Ho2Pt2O7 (Fd-3m)
functional: HSE06
remark: 4f levels left out
calculated band gap: 3.17 eV

Zn$_{2}$Ga$_{2}$S$_{5}$ (R3m)
functional: HSE06
calculated least direct gap: 0.50 eV

TiPt (P$\bar{6}$m2), spin-paired calculation
functional: r²SCAN
formation energy: -0.59 eV per atom

(111)-oriented Ni$_{8}$Pd$_{3}$As$_{4}$ surface (Fm$\bar{3}$m), spin-paired calculation
functional: r²SCAN
surface energy: 1.48 J/m²

ZnInAsSe (R3m)
functional: HSE06+D3
volume: 25.0 Å³ per atom

BaY$_{15}$Pt$_{16}$P$_{16}$ (Fmm2)
functional: r²SCAN
shear modulus: 51 GPa
Young's modulus: 135 GPa

Sr$_{3}$Lu$_{4}$O$_{9}$ (R$\bar{3}$)
functional: HSE06
calculated band gap: 4.72 eV

Ba$_{2}$PI (R$\bar{3}$m)
functional: r²SCAN
electronic permittivity by r2SCAN: 5.20

(112)-oriented HfMoAl surface (Cmcm)
functional: r²SCAN
surface energy: 2.32 J/m²

Sn$_{3}$GeO$_{8}$ (Immm), $\mathrm{In_{i}}$ defect
functional: the study of a defect (r2SCAN, against HSE06's band edges)
defect's formation energy in mid-gap, under the growth that favours it: 1.00 eV
interstitial's formation energy in mid-gap, from its element: 0.41 eV

HgCd$_{3}$Se$_{4}$ (P$\bar{4}$3m)
functional: r2SCAN+rVV10
bulk modulus: 54 GPa

(101)-oriented ZrPd$_{6}$Zn surface (P4/mmm)
functional: r²SCAN
surface energy: 1.79 J/m²

Ca$_{2}$YW$_{2}$O$_{8}$(AsO$_{4}$) (I4$_{1}$/a)
functional: HSE06
net magnetic moment: 0.00 μB per atom

cubic perovskite potassium niobium oxide
functional: r²SCAN
net magnetic moment: 0.00 μB per atom

Y2Rh3Ge (R-3m)
functional: r²SCAN
density: 8.77 g/cm³
energy above competing phases: -13 meV/atom
cohesive energy: 5.67 eV/atom
states at Fermi level: 0.53 per eV per atom

Mn$_{2}$V$_{3}$O$_{8}$ (C2/m)
functional: r²SCAN
largest atomic moment: 4.03 μB
magnetisation: 0.00 T
lead of parallel spins over the best other order: -5 meV per magnetic atom